Simulation summary

r²SCAN predicts that tetragonal AlIr₅Ti₄ [No. 123] has a formation enthalpy of -0.9 eV atom⁻¹.
r²SCAN predicts that CrB-type VB [Cmcm] has a wavelength of the reflectance dip of 520 nm and a reflectivity at the bottom of the spectral dip of 46 %.
r²SCAN+U+rVV10 gives monoclinic Al₂Br₈Ti [No. 15] a minimum aluminum–bromine bond distance d_min of 2.26 Å and a minimum titanium–bromine bond distance d_min of 2.72 Å.
r²SCAN gives cubic AsNiO₆Sr₂ [No. 225] a mean atomic spin moment of nickel including its induced spin density of 2.99 μ_B.
HSE06 predicts that NH4NaNi3(P2O7)2·2H2O [C2/c] has a largest magnitude of the magnetisation integrated over one Ni-centred atomic sphere of 1.75 μ_B.
r²SCAN predicts that ScCoNi2C [P4/mmm] has a saturation magnetization of 0.37 T and a spin polarization at the Fermi level of 33 %.
r²SCAN+rVV10 predicts that monoclinic AuBaBi₂Pd [No. 11] has a minimum palladium–bismuth bond distance d_min of 2.74 Å, a minimum gold–bismuth bond distance d_min of 2.80 Å and a minimum barium–palladium bond distance d_min of 3.34 Å.
HSE06 gives tetragonal CmOI [No. 129] a calculated VBM–CBM gap of 4.4 eV.
r²SCAN gives PtAu2F8 [P21/c] a hole effective mass at 4° from the a* axis of 4.8 m_e, a m* of holes at 4° from the c-axis of 6.6 m_e and an effective mass of holes in the b direction of 13 m_e.
r²SCAN predicts that hexagonal Ni₃Si₂Y [No. 194] has an average Bader volume per Y atom of 15.1 Å3, an average Bader volume per Ni atom of 13.3 Å3 and an average Bader volume per Si atom of 15.1 Å3.
r²SCAN+U gives tetragonal As₂Fr₂NpO₈ [No. 141] a ΔE_hull of 0.0 meV/atom and a density of 6.43 g/cm³.
r²SCAN+rVV10 predicts that BiSb2Te4 [R-3m] has an average net Bader charge per Bi atom of 0.62 e, an average net Bader charge per Sb atom of 0.49 e and an average net Bader charge per Te atom of -0.40 e.